Calculated properties

## Sr3SeS2 (Immm)
HSE06 results
calculated VBM–CBM gap: 3.25 eV

## Rb7Au3O2 (I4/mmm)
HSE06 results
calculated VBM–CBM gap: 1.19 eV

## rubidium hydrogen sulfate (P2_1/c)
HSE06 results
calculated VBM–CBM gap: 7.42 eV

## K2RuONBr5 (Pnma)
HSE06 results
calculated VBM–CBM gap: 3.11 eV

## LaCuNb2O7Cl (P4/mmm)
HSE06 results
calculated VBM–CBM gap: 2.52 eV

## K2SnS6O21 (P-3)
HSE06 results
calculated VBM–CBM gap: 5.76 eV

## V4O3F9 (P1)
HSE06 results
calculated VBM–CBM gap: 2.15 eV

## rubidium germanium bromide (R3m)
HSE06 results
calculated VBM–CBM gap: 1.26 eV
expt.: RbGeBr3 (perovskite): band gap = 2.74 eV

## C10H5Cl4NS2 (P2_1)
HSE06 results
calculated VBM–CBM gap: 3.53 eV

## BaSr3Cl8 (Pm-3m)
HSE06 results
calculated VBM–CBM gap: 6.59 eV

## SnSbF5 (Pbcm)
HSE06 results
calculated VBM–CBM gap: 5.27 eV

## Rb2LiFeCl6 (Fm-3m)
HSE06 results
calculated VBM–CBM gap: 2.92 eV

## CaAg2(CO3)2 (P-3)
r2SCAN+rVV10 results
calculated VBM–CBM gap: 2.57 eV

## (H3O)SO3Cl (Pnma)
HSE06 results
calculated VBM–CBM gap: 6.40 eV

## Hf4C2BiP (P-6m2)
r2SCAN results
calculated VBM–CBM gap: 0.00 eV

## C5H4NBr3 (C2/m)
r2SCAN+rVV10 results
calculated VBM–CBM gap: 2.44 eV